We ran LDA on r2SCAN+rVV10 geometries on a free-standing rock-salt (Fm-3m) GaN(110) slab with 10 cation layers (2×2 lateral supercell (A = 50 Å²), top and bottom surfaces each carrying 3 H2O) (remark: not checked against measurements; the film's outer layers changed phase) and found that its surface excess energy per unit area relative to the parent crystal and gaseous H2O at 0 K, averaged over both sides is -1.609 J m⁻² and its ΔE vs. bulk WZ (P63mc) + free H2O at 0 K is 619.8 meV per cation.
We ran r2SCAN+rVV10 on a freestanding (101)-oriented Hf0.5Zr0.5O2 thin film 8 cation layers thick, cut from the ferroelectric orthorhombic Pca2_1 phase (polar axis along c, alternating Hf/Zr layers, 3 extra O per 37 Å² on each face, bound as peroxide) (remark: not checked against measurements; includes the effect of the field from its faces' net charge) and found that its surface excess energy per unit area relative to the parent crystal and gaseous O2 at 0 K, averaged over both sides is 2.458 J m⁻² and its energy measured from the monoclinic (P21/c) bulk and a reservoir of free O2 at 0 K is 744.4 meV per cation.
We ran HSE06 on r2SCAN+rVV10 geometries on a freestanding (001)-oriented ZrO2 thin film 6 cation layers thick, cut from the ferroelectric orthorhombic Pca2_1 phase (polar along c, both faces bare and identified by their as-cleaved polarity) (remark: not checked against measurements; the film left that phase as it relaxed, and what it became depends on the search) and found that its surface excess energy per unit area relative to the parent crystal, averaged over both sides is 1.276 J m⁻² and its ΔE vs. bulk monoclinic (P21/c) is 416.9 meV per cation.
When a freestanding (010)-oriented HfO2 thin film 2 cation layers thick, cut from the ferroelectric orthorhombic Pca2_1 phase (bare slab, in-plane cell relaxed, areas taken before relaxation, polar axis [001]) is calculated with LDA on r2SCAN+rVV10 geometries (remark: not checked against measurements; the film left that phase as it relaxed, and what it became depends on the search), the surface excess energy per unit area relative to the parent crystal, averaged over both sides is 1.026 J m⁻² and the ΔE vs. bulk monoclinic (P21/c) is 891.5 meV per cation.